InSb (indium antimonide), W interstitial defect / DFT-HSE06 (remark: this charge state isn't settled) / distance from the W atom to its nearest neighbour, Sb (charge +2) 2.79 Å / distance from the W atom to its nearest neighbour, In (charge +1) 2.72 Å